DFT results

Within r2SCAN+rVV10, Ag3TaTe4 (P-43m, No. 215) is found to have a total magnetic moment per atom of 0.0 μ_B/atom. Pd5P8S2 (P2_1/c, No. 14) was studied in r2SCAN+rVV10, where its total magnetic moment per atom equals 0.0 μ_B/atom. Ta2Ru4ZnSn (Fd-3m) was studied in hybrid DFT (HSE06), where its total magnetic moment per atom equals 0.0 μ_B/atom. Nb6PtPb (F4132) was studied in DFT (r2SCAN), where its total magnetic moment per atom equals 0.0 μ_B/atom. SrYHf2N4 (Imma, No. 74) was studied in DFT (r2SCAN), where its total magnetic moment per atom equals 0.0 μ_B/atom. Nb2Ge (P-62m, No. 189) was studied in DFT (r2SCAN) (remark: the magnetic order is undecided), where its total magnetic moment per atom equals 0.0 μ_B/atom. ordered Na4.5Li1.5Fe3P4O16 (R3, No. 146) was studied in r2SCAN+U (remark: the magnetic order is undecided), where its total magnetic moment per atom equals 0.0 μ_B/atom. ordered Ga1.5Al0.5O3 (Pna2_1, No. 33) was studied in DFT (r2SCAN), where its total magnetic moment per atom equals 0.0 μ_B/atom. Within r2SCAN+rVV10, Pb7Bi4Se13 (C2/m, No. 12) is found to have a total magnetic moment per atom of 0.0 μ_B/atom. ordered CsMg0.5Hg0.5Br3 (Fm-3m, No. 225) was studied in r2SCAN+rVV10, where its total magnetic moment per atom equals 0.0 μ_B/atom. SrAl4O7 (C2/c, No. 15) was studied in DFT (r2SCAN), where its total magnetic moment per atom equals 0.0 μ_B/atom. FeVO3 (R32, No. 155) was studied in r2SCAN+U (remark: the magnetic order is undecided), where its total magnetic moment per atom equals 0.6 μ_B/atom. Experiment gives FeVO3 (phase not stated) a saturation moment per atom of 0.03 μB (4.2 K, at 11 kG, weak net moment, vibrating coil magnetometer).